A surface Ti atom (bonded to 5 N, and to O of the adsorbate; 0.3 Å above the adsorbate-free surface's top heavy atom; one of 4 alike) beside intact adsorbed RuO4 on bare TiN (100) substrate (surface coverage 0.86 nm⁻²) was studied in r²SCAN on r²SCAN+rVV10 geometries (remark: partly dissociated, with a bond stretched by over 18%), where its ground-state q$_{Bader}$(Ti) equals 1.98 e and its final-state partial charge on Ti from Bader analysis, including the charge of the core hole equals 1.64 e.